Calculated properties

| formula | system | method | remark | adsorption energy of the intact molecule, negative when bound [eV] |
|---|---|---|---|---|
| bare TiN(100) | tricarbonyl(trimethylenemethane)ruthenium adsorbed on a full inhibitor layer of trimethoxy(phenyl)silane (bound by SiPh(OMe)3 → SiC8H11O2* + CH3O*; 1.1 per nm²), less one molecule per cell,, 1.78 nm² cell | r²SCAN+rVV10 | not checked against measurements; its electronic state is in doubt | -1.03 |
| amorphous HfO2 with 6.7 OH per nm² | GeCl4 adsorbed, 1.19 nm² cell | optB88-vdW//r²SCAN+rVV10 | not checked against measurements; one patch of a glass that a learned potential made | -1.19 |
| bare W(110) surface | tricarbonyl(cycloheptatriene)molybdenum adsorbed on a full inhibitor layer of butylphosphonic acid (bound by BuPO3H2 → PC4H10O3* + ½ H2; 5.4 per nm²), less one molecule per cell,, lateral cell area: 1.48 nm² | rev-vdW-DF2//r²SCAN+rVV10 | not checked against measurements; the reference layer relaxed to a lower form | -0.69 |
| amorphous SiO2 with 4.1 OH per nm² | MoCl5 adsorbed on a full inhibitor layer of octylphosphonic acid (bound by OctPO3H2 + OH* → PC8H18O3* + H2O; 4.1 per nm²), less one molecule per cell,, 1.45 nm² cell | rev-vdW-DF2//r²SCAN+rVV10 | not checked against measurements; one patch of a glass that a learned potential made; the reference layer relaxed to a lower form; the slab has a lower form | -0.76 |
| bare Ru(0001) surface | H2O adsorbed on a full inhibitor layer of pivalic acid (bound by tBuCOOH → C5H9O2* + ½ H2; 3.8 per nm²), lateral cell area: 1.57 nm² | RPBE//r²SCAN+rVV10 | r2SCAN+rVV10 missed its lab check on layers' densities and losses | -0.20 |
| bare Cu(111) surface | triethylaluminium adsorbed on a full inhibitor layer of butanethiol (bound by BuSH → C4H9S* + ½ H2; 6.1 per nm²), less one molecule per cell,, lateral cell area: 1.48 nm² | optB88-vdW//r²SCAN+rVV10 | not checked against measurements | -0.88 |